{"formula": "bare W(110) surface", "case": "surface W atom (bonded to 10 W, and to O and C of the adsorbate; 0.1 Å above the adsorbate-free surface's top heavy atom; one of 3 alike) beside the adsorbed product of the step Ni(CO)4 → Ni(CO)3* + CO*, adsorbed at a surface density of 0.88 × 10¹⁴ per cm²", "xc": "r2SCAN on r2SCAN+rVV10 geometries", "remark": "the product may have lower forms", "Bader atomic charge q(W) in the electronic ground state [e]": 0.35, "final-state partial charge on W from Bader analysis, including the charge of the core hole [e]": -0.22, "peak-to-peak variation of the initial-state tungsten 4f7/2 shift among like atoms [eV]": 0.19}
{"formula": "α-cristobalite SiO2(101) surface with 4.9 single silanol groups per nm²", "case": "W atom (in CH3F4W; bonded to 4 F and C, and to O of the surface) of the adsorbed product of the step O-WF5* + AlMe3 → O-WMeF4* + AlMe2F (earlier: WF6 binds at O-H and loses F as HF), adsorbed at a surface density of 0.61 × 10¹⁴ per cm²", "xc": "r2SCAN on r2SCAN+rVV10 geometries", "remark": "the product may have lower forms", "Bader atomic charge q(W) in the electronic ground state [e]": 3.12}
{"formula": "CHf", "sg": "Fm-3m", "case": "W_Hf", "xc": "r²SCAN", "Bader charge on W [e]": 1.82, "atomic magnetic moment of tungsten [Bohr magnetons]": 0, "relaxation volume ΔV_rel [Å3]": -5.9, "minimum W-C distance [Å]": 2.24}
{"formula": "pristine GaAs (110) facet", "case": "W atom (bonded to 6 F, and to As of the surface) of intact adsorbed WF6, adsorbed at a surface density of 0.74 × 10¹⁴ per cm²", "xc": "r2SCAN on r2SCAN+rVV10 geometries", "Bader atomic charge q(W) in the electronic ground state [e]": 3.17}